{"formula": "a-InGaZnO4 (low density, 4.75 g/cc)", "case": "O atom (of a hydroxyl; neighbours In at 2.18 Å (which has 5 O), In at 2.20 Å (6 O); H at 0.970 Å; 0.97 Å from the defect) at interstitial H (charge +1; as a hydroxyl; nearest metals In at 2.6 Å, In at 2.6 Å, Ga at 2.8 Å, Zn at 3.4 Å and In at 3.5 Å)", "xc": "LAK with a full core hole on r2SCAN geometries", "remark": "such values missed their lab check; a learned potential made the glass", "O K-edge absorption onset shift relative to the same atom without the defect [eV]": 2.29, "ΔE_centroid (O K-edge XAS, relative to the same atom without the defect) [eV]": 1.36}